Relaxed structures from a DFT study of interstitial H near the interface of SiO2 on the polar faces of 4H-SiC (model 3)

They can include metastable forms and reference structures, such as a clean host or a free molecule. Learned potentials proposed many of the starting structures, and made any amorphous part.

A periodic cell (C182H17O124Si238, charge +1), relaxed in HSE06:
561
Lattice="10.6704 11.089 0 -11.524 11.089 0 -0.2774 0.1456 26.3739" pbc="T T T"
C 4.114 4.497 0.606
C 3.273 7.491 0.589
C 3.688 15.579 0.614
C 2.851 18.564 0.586
C -0.028 0.036 0.704
C -0.974 3.023 0.742
C 1.152 5.224 0.748
C -5.589 9.642 0.686
C 5.509 9.652 0.686
C -3.495 11.878 0.68
C 7.601 11.883 0.682
C -6.5 12.615 0.707
C 4.596 12.616 0.711
C -1.398 14.102 0.739
C -4.393 14.855 0.682
C 6.701 14.854 0.686
C 1.951 2.188 0.752
C -1.804 5.973 0.796
C -4.787 6.708 0.769
C 6.308 6.713 0.765
C 0.332 8.174 0.798
C -2.586 8.982 0.819
C 8.516 8.98 0.828
C -8.673 10.404 0.823
C 2.409 10.414 0.838
C -0.391 11.144 0.756
C 1.527 13.271 0.758
C 0.725 16.307 0.753
C -2.23 17.056 0.8
C -0.094 19.26 0.805
Si 0.717 3.514 1.35
Si -2.262 4.257 1.332
Si 2.863 5.748 1.269
Si -6.085 7.937 1.309
Si 5.007 7.945 1.306
Si -6.891 10.883 1.295
Si 4.18 10.888 1.294
Si -1.754 12.353 1.285
Si 9.293 12.401 1.326
Si -4.785 13.118 1.317
Si 6.294 13.124 1.323
Si 3.28 13.839 1.251
Si -7.8 13.851 1.251
Si 0.296 14.583 1.349
Si -2.679 15.329 1.33
Si -5.679 16.072 1.308
Si 5.412 16.071 1.312
Si 2.437 16.822 1.273
Si -0.11 6.462 1.375
Si -3.072 7.209 1.354
Si 2.026 8.662 1.38
Si -0.87 9.448 1.415
Si -3.92 10.184 1.375
Si 7.168 10.184 1.378
Si -0.534 17.531 1.38
Si -3.502 18.284 1.359
Si 1.611 19.73 1.372
Si -1.306 20.47 1.485
Si -9.87 11.626 1.585
Si 1.195 11.634 1.63
C 0.743 3.499 3.231
C -2.248 4.239 3.221
C 2.881 5.733 3.178
C -3.084 7.218 3.236
C -6.091 7.94 3.202
C 5.006 7.943 3.2
C -3.935 10.162 3.244
C 7.164 10.162 3.244
C -6.933 10.886 3.198
C 4.165 10.888 3.204
C -1.797 12.364 3.205
C 9.296 12.367 3.214
C -4.8 13.111 3.202
C 6.295 13.111 3.206
C -7.808 13.85 3.165
C 3.291 13.85 3.173
C 0.317 14.586 3.237
C -2.674 15.325 3.221
C -5.671 16.069 3.195
C 5.427 16.069 3.199
C 2.455 16.819 3.181
C -3.512 18.304 3.238
C -0.101 6.46 3.255
C 2.037 8.667 3.264
C -0.923 9.426 3.289
C -0.528 17.547 3.258
C 1.613 19.755 3.254
C -1.352 20.51 3.318
C -9.937 11.622 3.367
C 1.184 11.632 3.418
Si 2.456 4.007 3.831
Si -3.528 5.479 3.843
Si 4.58 6.217 3.834
Si -3.087 13.597 3.841
Si 7.999 13.608 3.85
Si -6.089 14.344 3.823
Si 5.002 14.346 3.827
Si 2.027 15.089 3.835
Si -3.954 16.559 3.843
Si 4.153 17.303 3.837
Si 0.305 1.799 3.907
Si -0.538 4.741 3.866
Si 1.607 6.947 3.874
Si -1.375 7.698 3.884
Si -4.377 8.433 3.853
Si 6.716 8.43 3.855
Si -7.353 9.165 3.865
Si 3.738 9.169 3.866
Si -2.22 10.653 3.878
Si 8.866 10.652 3.89
Si -5.223 11.388 3.852
Si 5.867 11.387 3.854
Si -8.186 12.135 3.874
Si 2.913 12.137 3.893
Si -0.119 12.881 3.913
Si -0.963 15.82 3.868
Si 1.182 18.029 3.875
Si -1.806 18.768 3.9
Si 0.764 9.886 3.951
Si 0.344 20.967 3.953
C 2.459 4.002 5.728
C -3.523 5.476 5.734
C 4.584 6.217 5.726
C -4.379 8.428 5.742
C 6.718 8.427 5.743
C -5.228 11.383 5.739
C 5.872 11.382 5.742
C -3.09 13.6 5.735
C 8.007 13.602 5.738
C -6.086 14.344 5.717
C 5.013 14.345 5.721
C 2.033 15.09 5.734
C -3.95 16.563 5.734
C 4.157 17.305 5.729
C 0.32 1.785 5.778
C -0.527 4.739 5.753
C 1.609 6.951 5.762
C -1.38 7.695 5.77
C -7.361 9.172 5.753
C 3.737 9.173 5.757
C 0.759 9.901 5.82
C -2.231 10.647 5.765
C 8.866 10.648 5.769
C -8.206 12.131 5.755
C 2.9 12.134 5.774
C -0.109 12.876 5.788
C -0.954 15.828 5.756
C 1.182 18.041 5.762
C -1.807 18.782 5.777
C 0.334 20.991 5.815
Si -4.803 13.11 6.35
Si -5.662 16.072 6.349
Si 0.756 3.515 6.385
Si -2.236 4.246 6.359
Si 2.885 5.722 6.375
Si -0.097 6.466 6.39
Si -3.091 7.201 6.369
Si -6.084 7.935 6.372
Si 5.01 7.936 6.373
Si 2.039 8.669 6.412
Si -0.956 9.415 6.415
Si -3.943 10.148 6.372
Si 7.151 10.147 6.375
Si -6.929 10.893 6.379
Si 4.168 10.893 6.386
Si -9.916 11.642 6.407
Si 1.182 11.642 6.408
Si -1.813 12.373 6.386
Si 9.284 12.374 6.386
Si 6.292 13.111 6.353
Si -7.787 13.862 6.364
Si 3.312 13.862 6.372
Si 0.329 14.602 6.388
Si -2.663 15.33 6.359
Si 5.436 16.073 6.351
Si 2.459 16.809 6.377
Si -0.522 17.551 6.394
Si -3.521 18.286 6.372
Si 1.615 19.756 6.413
Si -1.382 20.503 6.417
C -2.226 4.248 8.235
C -3.084 7.203 8.248
C -4.805 13.107 8.228
C 6.293 13.107 8.23
C -7.793 13.859 8.241
C 3.306 13.861 8.249
C -2.653 15.336 8.235
C -5.663 16.073 8.231
C 5.434 16.074 8.233
C -3.512 18.29 8.249
C 0.761 3.513 8.268
C 2.882 5.723 8.261
C -0.091 6.475 8.275
C -6.089 7.933 8.256
C 5.008 7.932 8.257
C 2.035 8.674 8.297
C -0.953 9.419 8.301
C -3.942 10.139 8.254
C 7.156 10.139 8.256
C -6.938 10.892 8.257
C 4.162 10.89 8.263
C -9.92 11.643 8.293
C 1.178 11.643 8.297
C -1.808 12.368 8.256
C 9.29 12.369 8.255
C 0.335 14.602 8.273
C 2.455 16.813 8.263
C -0.516 17.563 8.277
C 1.608 19.763 8.296
C -1.379 20.508 8.3
Si -3.942 3.753 8.832
Si -4.369 14.841 8.831
Si 2.04 2.283 8.916
Si -0.951 3.004 8.872
Si 4.151 4.487 8.883
Si 1.18 5.239 8.91
Si -1.798 5.98 8.879
Si -4.789 6.712 8.865
Si 6.307 6.711 8.865
Si 3.305 7.437 8.921
Si 0.329 8.196 8.945
Si -2.654 8.915 8.919
Si -5.653 9.657 8.88
Si 5.443 9.656 8.883
Si -8.64 10.401 8.915
Si 2.457 10.401 8.917
Si -0.535 11.146 8.931
Si 10.562 11.146 8.93
Si -3.516 11.87 8.859
Si 7.581 11.87 8.86
Si -6.522 12.625 8.867
Si 4.575 12.625 8.87
Si 1.613 13.371 8.919
Si -1.378 14.091 8.873
Si 3.725 15.577 8.887
Si 0.754 16.327 8.913
Si -2.225 17.067 8.879
Si 2.88 18.526 8.922
Si -0.097 19.284 8.946
Si -3.081 20.002 8.92
C -0.949 2.992 10.746
C -3.936 3.755 10.691
C -4.78 6.716 10.738
C -3.522 11.858 10.727
C 7.576 11.858 10.727
C -6.532 12.624 10.746
C 4.566 12.624 10.749
C -1.376 14.081 10.748
C -4.363 14.843 10.69
C -5.207 17.804 10.738
C -0.115 0.066 10.835
C 4.143 4.488 10.773
C 1.175 5.243 10.805
C -1.779 5.984 10.759
C 3.298 7.433 10.827
C -2.642 8.904 10.828
C 5.442 9.649 10.764
C -5.656 9.65 10.762
C -8.643 10.407 10.805
C 2.454 10.406 10.807
C -0.542 11.155 10.837
C -9.479 13.379 10.82
C 1.618 13.379 10.823
C 3.717 15.579 10.775
C 0.749 16.332 10.808
C -2.205 17.073 10.759
C 2.87 18.522 10.827
C -3.068 19.993 10.828
C 0.336 8.211 10.861
C -0.09 19.3 10.861
Si -2.217 4.248 11.301
Si -5.224 4.986 11.296
Si -4.803 13.11 11.272
Si 6.294 13.111 11.273
Si -2.644 15.336 11.301
Si -5.651 16.074 11.295
Si 0.738 3.518 11.405
Si -3.075 7.159 11.43
Si -6.075 7.919 11.383
Si 5.022 7.918 11.384
Si -3.944 10.138 11.379
Si 7.154 10.138 11.379
Si -6.926 10.893 11.385
Si 4.17 10.892 11.385
Si 1.178 11.65 11.434
Si -9.919 11.65 11.433
Si -1.859 12.383 11.422
Si 9.238 12.383 11.421
Si 0.311 14.606 11.406
Si -3.501 18.247 11.43
Si 2.871 5.703 11.47
Si -0.087 6.48 11.459
Si -9.048 8.699 11.489
Si 2.049 8.698 11.489
Si -0.949 9.439 11.511
Si -7.764 13.869 11.463
Si 3.334 13.869 11.465
Si 2.444 16.792 11.472
Si -0.513 17.569 11.459
Si -1.375 20.528 11.511
C -2.188 4.26 13.121
C -5.242 4.992 13.108
C -4.809 13.09 13.078
C 6.289 13.09 13.079
C -2.616 15.349 13.12
C -5.669 16.081 13.107
C 7.141 10.113 13.25
C 0.708 3.526 13.282
C -6.069 7.885 13.254
C 5.028 7.884 13.254
C -3.957 10.113 13.251
C -6.906 10.888 13.266
C 4.191 10.888 13.266
C -9.918 11.686 13.313
C 1.179 11.685 13.314
C -1.915 12.396 13.345
C 9.183 12.397 13.343
C 0.281 14.615 13.283
C 2.864 5.682 13.426
C -0.061 6.494 13.375
C -3.069 7.11 13.352
C -9.015 8.729 13.421
C 2.083 8.729 13.421
C -7.728 13.876 13.439
C 3.37 13.877 13.44
C 2.437 16.771 13.428
C -0.488 17.584 13.376
C -3.497 18.198 13.352
C -0.942 9.466 13.468
C -1.369 20.556 13.467
Si 0.238 1.804 13.831
Si -2.816 2.661 13.843
Si -4.356 8.355 13.83
Si 6.741 8.355 13.829
Si -5.198 11.427 13.762
Si 5.898 11.426 13.759
Si -0.189 12.892 13.832
Si -3.244 13.75 13.843
Si -0.584 4.768 13.88
Si -3.561 5.269 13.864
Si 4.633 6.143 13.852
Si -8.163 12.119 13.908
Si 2.934 12.119 13.909
Si -5.875 14.395 13.872
Si 5.223 14.395 13.872
Si -1.011 15.857 13.88
Si -3.989 16.357 13.864
Si 4.206 17.232 13.853
Si 2.389 3.92 14.029
Si 1.651 7.004 14.028
Si -1.383 7.689 14.004
Si -7.239 9.166 13.953
Si 3.858 9.166 13.953
Si -2.32 10.666 13.987
Si 8.777 10.667 13.985
Si 1.962 15.008 14.03
Si 1.224 18.093 14.029
Si -1.81 18.778 14.004
Si -10.29 10.001 14.058
Si 0.808 10.001 14.06
C -3.935 3.735 15.084
C -4.363 14.824 15.084
O 0.088 1.879 15.441
O 6.025 11.648 15.373
O -5.067 11.652 15.375
O -0.338 12.966 15.442
O -0.888 4.844 15.511
O -6.241 5.936 15.462
O 4.857 5.938 15.461
H -1.403 7.66 15.485
O -4.387 8.252 15.453
O 6.711 8.254 15.453
O -8.103 11.937 15.53
O 2.995 11.939 15.53
O -1.317 15.931 15.51
H -1.83 18.75 15.485
O -6.862 9.145 15.581
O 4.235 9.144 15.582
O -2.638 10.679 15.619
O 8.459 10.681 15.618
O 2.049 3.643 15.658
O 1.771 7.206 15.664
O -10.086 10.256 15.702
O 1.016 10.255 15.703
O 1.622 14.731 15.66
O 1.345 18.296 15.665
H -3.931 3.73 16.169
H -4.358 14.818 16.169
Si -3.983 11.101 16.439
Si 7.111 11.101 16.434
Si 1.012 2.659 16.504
Si -5.541 8.743 16.475
Si 5.557 8.743 16.475
Si 0.586 13.746 16.506
Si -9.131 11.268 16.583
Si 1.97 11.268 16.583
Si -0.578 4.896 17.095
Si 4.713 6.048 17.056
Si -1.008 15.983 17.094
Si 4.285 17.136 17.057
Si 1.867 6.769 17.219
Si 1.439 17.856 17.22
O -4.794 9.948 17.259
O 6.305 9.949 17.259
O -9.823 12.548 17.32
O 1.276 12.547 17.322
O 7.481 12.287 17.447
O 0.008 3.443 17.499
O 0.593 5.885 17.494
O 3.18 5.885 17.475
O -5.878 7.53 17.486
O 5.221 7.531 17.487
O -3.608 12.279 17.457
O -0.42 14.531 17.498
O 0.163 16.974 17.491
O 2.752 16.973 17.476
O -8.387 10.546 17.808
O 2.722 10.548 17.805
O 5.08 15.949 17.788
O -6.017 15.951 17.788
O -1.759 5.499 18.03
O -2.191 16.589 18.024
O 1.836 7.86 18.412
O 1.406 18.945 18.416
Si -3.916 12.75 18.947
Si 7.179 12.752 18.938
O -4.486 14.259 18.986
O 6.619 14.263 18.993
Si -5.79 15.189 19.19
Si 5.313 15.195 19.194
Si -1.463 6.292 19.44
O -0.572 7.661 19.424
Si -8.517 10.543 19.419
Si 2.595 10.542 19.417
Si -1.89 17.369 19.441
O -1.003 18.742 19.43
O -7.048 14.269 19.625
O 4.059 14.272 19.635
Si 0.926 8.23 19.712
O -4.988 11.77 19.68
O 6.114 11.772 19.677
Si 0.495 19.311 19.715
O -9.934 9.833 19.838
O 1.176 9.838 19.834
O -2.526 12.691 19.775
O 8.577 12.675 19.757
O -7.265 9.631 19.916
O 3.848 9.626 19.909
O -2.913 6.72 19.985
O -3.338 17.788 20.001
O -8.462 12.037 20.06
O 2.659 12.034 20.06
O -5.081 5.224 20.323
O -5.516 16.302 20.327
O -0.695 5.207 20.384
O -1.11 16.277 20.364
O -5.222 7.876 20.494
O 5.883 7.864 20.512
Si -4.312 6.572 20.763
Si -7.671 13.275 20.752
Si 3.438 13.274 20.759
Si -4.739 17.642 20.776
Si -6.317 8.943 21.027
Si 4.788 8.939 21.027
O 1.374 7.636 21.165
O 0.947 18.719 21.168
Si -5.239 11.693 21.288
Si 5.866 11.689 21.284
Si -2.469 12.779 21.379
Si 8.639 12.764 21.357
O -5.509 10.163 21.741
O 5.601 10.161 21.738
O -6.495 12.631 21.662
O 4.622 12.636 21.666
O -1.64 3.157 21.798
Si -0.736 4.487 21.823
O -8.589 14.149 21.751
O 2.516 14.138 21.758
O -2.101 14.274 21.815
Si -1.162 15.579 21.816
O -7.273 8.134 22.039
O 3.824 8.147 22.044
O 9.707 11.732 21.994
O -1.4 11.755 22.012
O -3.919 12.329 21.973
O 7.2 12.309 21.971
O 2.805 5.715 22.095
O 2.376 16.786 22.093
O -3.967 6.409 22.341
Si 2.481 7.293 22.292
Si 2.058 18.364 22.288
O 0.709 4.153 22.435
O 0.278 15.225 22.425
O -4.397 17.468 22.356
Si 2.309 4.268 22.612
Si 1.876 15.34 22.617
O -1.476 5.485 22.832
O -1.869 16.631 22.8
O 8.825 9.608 23.289
O -2.34 9.65 23.276
Si -2.855 6.008 23.428
Si 9.517 11.059 23.43
Si -3.266 17.068 23.425
Si -1.592 11.075 23.454
O 2.037 7.611 23.858
O 1.62 18.675 23.86
O -0.124 11.05 24.126
O -11.189 11.083 24.102
O 2.713 4.196 24.199
O 2.27 15.277 24.205
O -2.399 7.288 24.282
O -2.869 18.347 24.317
Si -3.012 8.744 24.431
Si -3.431 19.821 24.438
O -3.422 4.989 24.52
O -4.617 8.616 24.548
O 6.491 8.676 24.544
O -2.498 11.926 24.478
O 8.623 11.863 24.503
O -3.764 15.991 24.492
O 4.823 15.13 24.639
O -6.248 15.219 24.622
O -7.11 9.084 24.698
O 3.986 9.112 24.695
O -5.133 11.095 24.685
O 5.95 11.145 24.693
O -4.4 13.511 24.68
O 6.819 13.558 24.667
O 4.084 6.408 24.772
O 3.675 17.46 24.769
Si -7.899 7.701 25.047
Si 3.916 4.827 25.108
Si 3.18 7.739 25.051
Si 3.482 15.88 25.115
Si -5.693 9.662 25.205
Si 5.394 9.7 25.207
Si -3.932 12.079 25.201
Si 7.172 12.1 25.2
Si -4.769 14.963 25.201
Si 6.321 14.972 25.207
Si -10.533 11.557 25.467
Si 0.397 11.489 25.577
O 1.396 2.027 25.7
O 0.94 13.058 25.733
O -2.537 9.418 25.812
O 8.595 9.404 25.823
O -9.283 10.573 25.769
O 1.744 10.556 25.806
H -1.233 3.181 26.018
H 0.816 5.366 26.025
H -5.044 6.853 26.049
H 6.052 6.86 26.045
H -6.76 12.746 25.983
H 4.321 12.747 25.987
H -1.639 14.27 26.015
H 0.391 16.443 26.03
H -2.053 6.138 26.081
H 0.052 8.332 26.076
H -2.479 17.217 26.085
H -0.404 19.421 26.084
H 9.828 10.926 26.165
